First-principles data

1. elementary step SiCl2CH3* + * → SiClCH3* + Cl* on TaSi2(10-12) with Si termination: harmonic transition-state theory on optB88-vdW//rev-vdW-DF2 (remark: the same calculation in rev-vdW-DF2 missed its lab check on barriers) log10(kf/s⁻¹) at 200 °C 9.8, log10(kf/s⁻¹) at 300 °C 10.3, log10(kf/s⁻¹) at 400 °C 10.6, common logarithm of the rate constant of the back reaction in s⁻¹ per site, at 300 °C and unit coverages 8.3
2. initially clean diamond(100)-(2×1) with symmetric dimers after adsorption of 2.0 F atoms per nm², removal of one surface atom as CF2(g), 1.01 nm² surface cell: rev-vdW-DF2//r2SCAN+rVV10 (remark: not checked against measurements; an upper bound; its electronic state is in doubt; r2SCAN+rVV10's magnetism here may be an artefact) energy cost of removal at the easiest site found, with any ligands abstracted from the surface 8.34 eV
3. methylated amorphous SiO2 (a model of SiOCH), with 2.8 Si-CH3 and 1.4 OH per nm², inhibitor layer of butanoic acid (bound by nPrCOOH + OH* → C4H7O2* + H2O), 1.45 nm² cell: optB88-vdW//r2SCAN+rVV10 (remark: r2SCAN+rVV10 missed its lab check on layers' densities and losses; another form might fill its gaps; one patch of a glass that a learned potential made; the slab may have a lower form) incremental reaction energy per molecule from 0 to 0.7 molecules per nm² -0.27 eV, incremental reaction energy per molecule from 0.7 to 1.4 molecules per nm² 0.69 eV
4. isolated neutral Ne–Zr diatomic system, lowest state identified, atoms colliding head-on, vs. initial relative kinetic energy: scalar-relativistic CCSD(T) (remark: not checked against measurements) turning-point distance for a collision energy of 3000 eV 0.3052 angstrom